LiBO2 in I-42d, neutral H interstitial, 32-atom cell
functional: PBE0@PBE
calculated occupied-unoccupied gap: 4.389 eV
net spin magnetic moment per cell: 1 Bohr magnetons
maximum atom-resolved spin moment: 0.245 Bohr magnetons

TiVO3 in R3c, neutral O interstitial, 40-atom cell, from the pure elements
functional: PBEsol
remark: not the ground state; doubtful
E_form: -0.64 eV

orthorhombic LiAgF2 in Pmn21
functional: rSCAN
remark: doubtful: it includes the strain energy of another functional's geometry
formation enthalpy: -2.09 eV atom⁻¹

rhombohedral CdHgSeTe in R3m, (11-20) facet, 4.5 Å film
functional: RPBE
electron affinity: 3.38 eV

oP10-FeB4, (010) facet, 5.3 Å film
functional: PET-OMat-S (machine-learned potential)
surface energy: 3.87 J/m2

NbAs in I41md, (110) surface, 6.1 Å film
functional: PET-OMat-S (machine-learned potential)
surface energy: 1.77 J/m2

tetragonal Ti2HgC2 in P4mm, neutral carbon-on-mercury antisite (C(Hg)), 40-atom cell, from the pure elements
functional: PBE
E_form: 2.68 eV

Ba2SnPbO6 in I4/m
functional: PBEsol
electron effective mass m*: 0.33 m0